DFT results

Q: What does r2SCAN give for a-Ti$_{0.33}$Si$_{0.67}$/Si (contact sample 1, dopant: S_Si, plane 2, site 1, NN: 4 Si)?
A: The excess volume introduced by the dopant is 1.37 Å³, the residual ΔE after dopant removal is -9e-05 eV and the magnitude of the residual volume change ΔV$_{res}$ after dopant removal is 0.13 Å³.

Q: What does r2SCAN give for the Se dopant occupying Si site 14 in the amorphous Ti$_{0.50}$Si$_{0.50}$ contact film on Si (wide sample 6, neighboring atoms: 5 Ti and 2 Si)?
A: The excess volume introduced by the dopant is 2.86 Å³, the residual ΔE after dopant removal is -0.00020 eV and the magnitude of the residual volume change ΔV$_{res}$ after dopant removal is 0.035 Å³.